Simulation summary

formula	space group	system	theory	remark	result
Rh-Pt-Ag-Al compound RhPtAgAl	F-43m	-	PET-OMat-S (machine-learned potential)	-	E_f -0.25 eV atom⁻¹
Ca-Ta-Nb-Ru compound CaTaNbRu3	I4/mmm	-	HSE06 hybrid DFT	-	DOS within ~0.4 eV of EF 0.363 states/eV per atom
Ta-Mo compound Ta2Mo5	R-3m	+2% biaxial strain in the (10-10) plane	AM05	-	DOS within ~0.2 eV of EF 0.473 states/eV per atom
TiWAl10	P312	+1.5% biaxial strain in the (0001) plane	PBEsol+DMFT	-	largest long-lived d-shell local moment in the paramagnetic state 0.409 μB; largest instantaneous d-shell magnetic moment 1.698 μB; mass enhancement m*/m 1.159
VSn3S5Se3	Cm	-	DFT (PBEsol)	-	DOS within ~0.4 eV of EF 0.450 states/eV per atom; near-EF spin polarization 41.27 %; largest atomic spin magnetic moment 0.844 μB
C10H14O4Pt	P-1	+1% biaxial strain in the (001) plane, other dimensions held	HSE06 hybrid DFT	doubtful	harmonic mean of the directional hole effective masses 2.085 m0
pyrite-type PtO2	-	-	MS2	doubtful: so small a gap may close between the k-points	median energy of optical transitions 3.611 eV
Ag2VPO6	C2/m	-	MS2	doubtful: it includes the strain energy of another functional's geometry	E_f -1.69 eV atom⁻¹